Computed values

Mg_Hf–S_O in m-hafnium dioxide (lowest-energy configuration for each charge state) was studied in HSE06 hybrid DFT (remark: not checked against measurements), where its relaxation volume (charge 0) equals 7.6 Å³, its slope of the formation energy with tensile biaxial strain in the (001) plane (charge 0) equals -164 meV/% and its slope of the formation energy with tensile strain under uniaxial stress along [100] (charge 0) equals -142 meV/%.